First-principles data

CdZn3S3Se [Cm], Cl substituting for Se, under +1.6% of biaxial strain in the (001) plane (on the ordered crystal's own axes), 1 in 4 by PBE -> unit-cell edge length a 14.88 Å, b-axis length 4.034 Å, c-axis length 6.914 Å, doped-site bond distance d_avg, averaged over the 4 nearest neighbours 2.734 Å, volumetric strain based on volume per atom 1.442 %
copper aluminum ditelluride [P3m1], substitutional Cl on the Te site (next to 3 Al and 1 Cu), 25% Cl by PBEsol -> unit-cell edge length a 4.248 Å, c-axis length 6.382 Å, doped-site bond distance d_avg, averaged over the 4 nearest neighbours 2.748 Å, volumetric strain based on volume per atom -7.856 %
antimony telluride, 2D sheet by PBE -> unit-cell edge length a 4.310 Å, avg. NN distance rNN 3.053 Å, thickness t measured between outermost atomic centres 7.409 Å, mean interatomic distance between antimony and its 6 nearest neighbouring atoms 3.104 Å
Ni3S4 [I41/amd] by r2SCAN -> unit-cell edge length a 6.641 Å, c-axis length 9.390 Å